Simulation summary

According to r2SCAN, BaHgCr$_{2}$O$_{8}$ (R$\bar{3}$) has an in-plane (ab) electron effective mass of 2.7 m0 and a conduction-band effective mass along c of 39 m0.

At the r²SCAN+rVV10 level, CrNpSe4 (P2/m) shows an electron effective mass along [100] of 1.6 m0 and an effective electron mass in the b direction of 2.2 m0.

At the r2SCAN level, GaCr$_{3}$S$_{5}$ (P1) shows a conduction-band effective mass at 24° from [1$\bar{1}$0] of 3.3 m0, a conduction-band effective mass at 28° from [110] of 4.8 m0 and an electron m* at 5° relative to the a–b plane normal of 7.2 m0.

At the r²SCAN+rVV10 level, P$_{2}$Te$_{4}$O$_{13}$ (P2$_{1}$/c) shows a conduction-band effective mass at 2° from the a axis of 3.0 m0, an effective electron mass in the b direction of 8.8 m0 and an electron m* at 2° relative to the a–b plane normal of 15 m0.

At the r2SCAN level, Li$_{3}$Y$_{2}$AcS$_{6}$ (C2/m) shows an effective electron mass in the b direction of 0.49 m0, a conduction-band effective mass at 5° from [101] of 0.52 m0 and a conduction-band effective mass at 8° from [10$\bar{1}$] of 0.72 m0.

At the r²SCAN+rVV10 level, CsKSnSeS$_{2}$ (C2/m) shows an effective electron mass in the b direction of 0.54 m0, an electron effective mass in a direction tilted 14 degrees from the c axis of 0.59 m0 and a conduction-band effective mass 14° off the bc-plane normal of 0.97 m0.

At the r2SCAN level, CeThS$_{4}$ (P4/mmm) shows an in-plane (ab) electron effective mass of 10 m0 and a conduction-band effective mass along c of 14 m0.

According to r²SCAN+rVV10, TlDyS$_{2}$ (R$\bar{3}$m) has an in-plane (ab) electron effective mass of 1.2 m0 and a conduction-band effective mass along c of 0.73 m0.

At the r²SCAN+U level, MgGaTiO$_{4}$ (P4$_{1}$22) shows an in-plane (ab) electron effective mass of 5.9 m0 and a conduction-band effective mass along c of 3.5 m0.

According to r2SCAN, palmierite (K$_{2}$Pb(SO$_{4}$)$_{2}$) has an in-plane (ab) electron effective mass of 1.0 m0 and a conduction-band effective mass along c of 1.6 m0.

According to r²SCAN+U, RbCr(C2O4)2·2H2O (C2/m) has an effective electron mass in the b direction of 6.0 m0, an electron effective mass along [100] of 15 m0 and a conduction-band effective mass along c of 23 m0.

At the r²SCAN+rVV10 level, Rb$_{3}$K$_{2}$AuSb$_{2}$ (R$\bar{3}$m) shows an in-plane (ab) electron effective mass of 0.25 m0 and a conduction-band effective mass along c of 0.19 m0.

At the r²SCAN+rVV10 level, Ba6BiP3 (P21/m) shows an effective electron mass in the b direction of 0.42 m0, a conduction-band effective mass at 6° from [101] of 0.84 m0 and a conduction-band effective mass at 4° from [10$\bar{1}$] of 1.4 m0.

According to r2SCAN, CsTlPuO4 (Imma) has an electron effective mass along [100] of 1.4 m0.

At the r²SCAN+rVV10 level, Cs3Sc3NpSe8 (R-3m) shows an in-plane (ab) electron effective mass of 2.9 m0.

At the r2SCAN level, Na2AgNbS4 (I-42m) shows an in-plane (ab) electron effective mass of 2.1 m0 and a conduction-band effective mass along c of 1.4 m0.

At the r2SCAN level, Ba$_{3}$TeO$_{6}$ (R$\bar{3}$) shows an in-plane (ab) electron effective mass of 0.53 m0 and a conduction-band effective mass along c of 0.59 m0.

At the r²SCAN+rVV10 level, PtGeS$_{3}$ (C2/m) shows an effective electron mass in the b direction of 0.30 m0, an electron m* at 7° relative to the a–b plane normal of 0.39 m0 and a conduction-band effective mass at 7° from the a axis of 0.55 m0.

According to r²SCAN+rVV10, TlInP$_{2}$S$_{7}$ (C2) has a conduction-band effective mass at 23° from [10$\bar{1}$] of 0.83 m0, an effective electron mass in the b direction of 1.5 m0 and a conduction-band effective mass at 4° from [101] of 1.7 m0.

At the r2SCAN level, low-temperature LiGaSi$_{2}$O$_{6}$ clinopyroxene shows a conduction-band effective mass at 3° from [101] of 0.44 m0, an effective electron mass in the b direction of 0.46 m0 and an electron effective mass in a direction tilted 23 degrees from the c axis of 0.51 m0.

According to r²SCAN+U, FrUCl6 (R-3m) has an in-plane (ab) electron effective mass of 12 m0 and a conduction-band effective mass along c of 6.0 m0.

According to r²SCAN+rVV10, Na$_{2}$Ag$_{2}$CaCl$_{6}$ (C2/m) has an electron m* at 18° relative to the a–b plane normal of 0.40 m0, an effective electron mass in the b direction of 0.41 m0 and a conduction-band effective mass at 18° from the a axis of 0.43 m0.

According to r2SCAN, NaLa$_{2}$GaS$_{5}$ (Cmc2$_{1}$) has an electron effective mass along [100] of 0.30 m0, a conduction-band effective mass along c of 1.3 m0 and an effective electron mass in the b direction of 4.2 m0.

At the r²SCAN+U level, CaLa$_{3}$Co$_{2}$O$_{8}$ (Cm) shows an effective electron mass in the b direction of 1.2 m0 and a conduction-band effective mass along c of 3.2 m0.